{"compound": "As4SeS2", "space_group": "Pnma", "method": "evGW0", "calculated bandgap energy [eV]": 3.18}
{"compound": "CuY2LiSe4", "space_group": "Pmc2_1", "method": "r²SCAN", "total magnetic moment per atom [Bohr magnetons per atom]": 0.00}
{"compound": "InS", "space_group": "Pnnm", "method": "r²SCAN", "Eb (hydrogenic donor) [meV]": 36.9, "donor Bohr radius [Å]": 14.4, "effective static dielectric constant seen by a point charge": 13.4}
{"compound": "LuO", "space_group": "Fm-3m", "method": "r²SCAN", "mean atomic volume [A^3/atom]": 12.8}
{"compound": "SiS2", "space_group": "C2/c", "method": "HSE", "calculated bandgap energy [eV]": 2.99}
{"compound": "(11-20) V3CuPb4O12 surface", "space_group": "P-3", "method": "r²SCAN", "remark": "perhaps lowered by a distortion", "γ_surf [J/m²]": 0.31}
{"compound": "GdLa17O24Cl6", "space_group": "P2/m", "method": "r2SCAN, with HSE06's ε∞", "frequency of the highest optical mode at the Γ point (LO–TO splitting included) [cm⁻¹]": 605}
{"compound": "WTiC2", "space_group": "P-6m2", "method": "r²SCAN", "total magnetic moment per atom [Bohr magnetons per atom]": 0.00}
{"compound": "(213) Zn14CuTlS16 surface", "space_group": "I-42m", "method": "r²SCAN", "remark": "perhaps lowered by a distortion", "γ_surf [J/m²]": 0.71}
{"compound": "NaLa12Sn2VO24", "space_group": "R3", "system": "temperature: 300", "method": "PET-MAD, anharmonic (SCPH), static frequency at 300 K, on a structure that the potential relaxed and DFT didn't", "static SCPH frequency of the lowest zone-center optical mode at 300 K using an MLIP [cm⁻¹]": 49}
{"compound": "ordered Sr0.25Ca0.75CuN", "space_group": "P-42m", "method": "r²SCAN", "bulk modulus [GPa]": 99}
{"compound": "(10-11) Co6LiGe6 surface", "space_group": "P6/mmm", "method": "RPBE", "DFT-RPBE adsorption energy E_ads of H [eV]": -0.55, "ΔE_ads(OH) at the RPBE level [eV]": -0.41, "RPBE adsorption energy of H relative to that of OH [eV]": -0.13}
{"compound": "(210) IrTaGe surface", "space_group": "Pnma", "method": "r²SCAN", "γ_surf [J/m²]": 1.85}
{"compound": "(100) CdMg8Na7OF23 surface", "space_group": "Pm", "method": "r2SCAN+rVV10", "γ_surf [J/m²]": 0.80}
{"compound": "YLiS2", "space_group": "R-3m", "system": "P substitutional on S", "method": "r2SCAN+rVV10, against HSE06's band edges", "defect donor level below the conduction band edge [eV]": 2.21, "dopant acceptor level above the VBM [eV]": 1.12, "deepest defect level measured from the nearest band edge [eV]": 1.12}
{"compound": "Ca4Ni3V(P2O7)4", "space_group": "P1", "method": "r2SCAN+U", "theoretical density [g/cm3]": 3.58, "E_hull (compound itself excluded from the hull) [meV/atom]": 24}
{"compound": "GaCrSiO5", "space_group": "P-1", "method": "r²SCAN", "formation energy from the elements [eV/atom]": -2.52}
{"compound": "Zr32N43", "space_group": "Cm", "method": "r²SCAN", "formation energy from the elements [eV/atom]": -1.76}
{"compound": "tetragonal TiSrO3", "space_group": "I4/mcm", "method": "r2SCAN+rVV10", "remark": "no self-trapped carrier was found", "self-trapping energy EST for electrons [eV]": 0.00}
{"compound": "ZrIr2Zn", "space_group": "Cmcm", "method": "r²SCAN", "total magnetic moment per atom [Bohr magnetons per atom]": 0.00}
{"compound": "Li2Mg11Cd4Ge2Te18", "space_group": "C222", "method": "r²SCAN", "total magnetic moment per atom [Bohr magnetons per atom]": 0.00}
{"compound": "CuSbS", "space_group": "Pnma", "method": "HSE", "calculated bandgap energy [eV]": 0.62}
{"compound": "PdY", "space_group": "Pm-3m", "method": "r²SCAN", "formation energy from the elements [eV/atom]": -0.89, "experimental value": "PdY (phase not stated): formation enthalpy = -190 kJ/mol, or -0.984 eV/atom (298 K, high temperature calorimetry)"}
{"compound": "Au8Sc6SrKGe8", "space_group": "P31m", "method": "r²SCAN", "bulk modulus [GPa]": 81}
{"compound": "(01-11) Co2Ge3 surface", "space_group": "P-3m1", "method": "r²SCAN", "work function φ [eV]": 4.54}
{"compound": "V6SnO12", "space_group": "R-3", "method": "r²SCAN", "theoretical density [g/cm3]": 5.39, "E_hull (compound itself excluded from the hull) [meV/atom]": 69, "E_coh [eV/atom]": 5.92, "N(EF) [per eV per atom]": 0.34}
{"compound": "HgNa2GeS4", "space_group": "I-4", "method": "HSE", "calculated Eg (direct) [eV]": 2.94, "calculated electronic band gap Eg with SOC included [eV]": 2.94}
{"compound": "B8SbAs5P2", "space_group": "Pm", "method": "r²SCAN", "bulk modulus [GPa]": 142}
{"compound": "LuNaO2", "space_group": "R-3m", "method": "DD-r2SCANH with spin-orbit coupling", "calculated bandgap energy [eV]": 7.10}
{"compound": "Sc4CO3", "space_group": "C2/m", "method": "r²SCAN", "bulk modulus [GPa]": 182}
{"compound": "(10-14) Be7Co4Ti3Si surface", "space_group": "R-3m", "method": "r²SCAN", "γ_surf [J/m²]": 2.35}
{"compound": "In2Zr3C2", "space_group": "P-3m1", "method": "r²SCAN", "mean atomic volume [A^3/atom]": 18.1}